Calculated properties

formula	space group	case	functional	median free path of the heat carriers [nm]	κ-weighted median phonon speed [km s⁻¹]	τ_median of heat-conducting phonons [ps]
Ge₂SiAs₃	C2/m, #12	at T = 600 K	r²SCAN+rVV10	55	2.2	22
CuCoCrO4	P4122	at 600 K	r²SCAN+U	16	3.7	4.1
BaP	P-62m, #189	at T = 300 K	r²SCAN+rVV10	38	2.0	16
Ba2MgP2	Ibam	at 600 K	r²SCAN+rVV10	13	2.0	5.3